Simulation summary

According to DFT-PBEsol, tetragonal Al3CuMo2 (P4/mmm) has a density of states within about 0.2 eV of the Fermi level of 0.535 states/eV per atom, a shear modulus (Hill average) of 56.27 GPa, a Young's modulus (Hill average) of 149.9 GPa, an elastic constant C11 of 179.7 GPa, an elastic constant C12 of 140.9 GPa and an elastic constant C13 of 103.7 GPa.